First-principles data

Calculations on C2F6Hg2O6S2 (space group P-1) (pressurized to 6 GPa) with DD-RSH-CAM yield a computed bandgap of 6.25 eV.
With PBEsol, we obtain for Ca2NiSi3 (space group P-62m) a computed bandgap of 0.00 eV.
With revTPSS, we obtain for Ta2Sn2O7 (space group C2/m) (under biaxial strain of +3% in the (001) plane) a computed bandgap of 1.89 eV.
With DD-RSH-CAM, we obtain for C4H6N4O3Se2 (space group P-1) (at 1 GPa) a computed bandgap of 5.92 eV.